First-principles data

| compound | symmetry | case | method | remark | ²⁹Si Fermi contact term [MHz] | b(²⁹Si) (A∥ = a + 2b) [MHz] |
|---|---|---|---|---|---|---|
| beta-Si3N4 | P63/m, #176 | point defect N(Si), charge +2, spin 1/2, about Cs symmetry, nucleus: Si with 4 N at 1.72 to 1.73 Å, 1.72 Å from the atom with the most spin, the lower in isotropic coupling's size of 2 such | DD-PBE0 on HSE06 geometries | the isotropic part lacks core polarization | 30.4 | 0.70 |